Computed values

At the PBEsol level, MgZr3C (No. 221) shows a formation energy from the elements of -0.38 eV per atom. At the r2SCAN level, Ni2Pt7 (Fmmm) (remark: doubtful) shows a formation energy from the elements of -0.08 eV per atom. According to PET-OMat-S (machine-learned potential), Co6CdHg2Si3 (No. 65) has a formation energy from the elements of -0.14 eV per atom. According to PBEsol, InGa3Al4P8 (No. 160) has a formation energy from the elements of -0.45 eV per atom. According to SevenNet-l3i5 (machine-learned potential), Ag4AlGa3S8 (C2) has a formation energy from the elements of -0.58 eV per atom. At the PBEsol level, K2ZnGeSe4 (No. 125) shows a formation energy from the elements of -0.79 eV per atom. At the HSE06 level, Sr2ZrO2Se2 (No. 139) shows a formation energy from the elements of -2.71 eV per atom. According to HSE06, CaBi2TiO6 (No. 146) has a formation energy from the elements of -2.18 eV per atom.